According to DFT-PBEsol, triclinic ScPOTeSe2 [P1] has a bulk modulus B_0 of 23 GPa.
According to PET-OMat-S (machine-learned potential), monoclinic Sr6Bi3I2Br [C2/m] has a bulk modulus B_0 of 19 GPa.
According to DFT-PBEsol, Ba3SSe2 [P-3m1] has a bulk modulus B_0 of 42 GPa.
At the DFT-PBEsol level, triclinic Cd2Zn4SeS5 [P1] shows a bulk modulus B_0 of 70 GPa.
According to DFT-r2SCAN, CaF2-type CoSi2 has a bulk modulus B_0 of 200 GPa. Experimentally, CoSi2 (Fm-3m) has a bulk modulus of 158 GPa (298 K, 660 A film on Si(100), from fitted C11 and C12, Brillouin scattering).
According to DFT-PBEsol, orthorhombic BaCd2F6 [Immm] has a bulk modulus B_0 of 86 GPa.
According to Stillinger-Weber (force field), trigonal Hg8Se5Te3 [P3m1] has a bulk modulus B_0 of 47 GPa.
At the DFT-PBEsol level, TaAu2 [P63/mmc] shows a bulk modulus B_0 of 209 GPa.
At the HSE06+D3(BJ) level, trigonal La2CCl2 [P-3m1] shows a bulk modulus B_0 of 42 GPa.
According to PET-OMAD-S (machine-learned potential), tetragonal AgScGeS4 [I-4] has a bulk modulus B_0 of 28 GPa.
At the DFT-PBEsol level, monoclinic ZnInGaZrN4 [Pm] shows a bulk modulus B_0 of 149 GPa.
At the DFT-PBEsol level, triclinic Na2CdZn3AlGaO8 [P1] shows a bulk modulus B_0 of 109 GPa.